Computed values

* BiLi2O6Sb [#17]: r2SCAN modulus of elasticity in shear 56 GPa, modulus of elasticity 141 GPa
* Ba2MoO5 [Pnma]: r²SCAN+U modulus of elasticity in shear 44 GPa, modulus of elasticity 113 GPa
* BaO6Rb3SrTa [#5]: r2SCAN modulus of elasticity in shear 35 GPa, modulus of elasticity 89 GPa
* Ba5O28Ru9 [#1]: r2SCAN modulus of elasticity in shear 32 GPa, modulus of elasticity 86 GPa
* CoNiBeSi [P21]: r2SCAN modulus of elasticity in shear 116 GPa, modulus of elasticity 292 GPa
* TaPd3 [P63/mmc]: r2SCAN modulus of elasticity in shear 92 GPa, modulus of elasticity 242 GPa
* HMo3N3 [#150]: r2SCAN modulus of elasticity in shear 87 GPa, modulus of elasticity 236 GPa
* BaCo2P2 [#139]: r2SCAN modulus of elasticity in shear 54 GPa, modulus of elasticity 135 GPa
* FeMn3Si4 [#146]: r2SCAN modulus of elasticity in shear 113 GPa, modulus of elasticity 282 GPa
* BiNa6S2 [#164]: r²SCAN+rVV10 modulus of elasticity in shear 10 GPa, modulus of elasticity 26 GPa
* FeNi4N [Cmmm]: r2SCAN modulus of elasticity in shear 53 GPa, modulus of elasticity 145 GPa
* BiTe15Zr8 [#8]: r2SCAN modulus of elasticity in shear 15 GPa, modulus of elasticity 35 GPa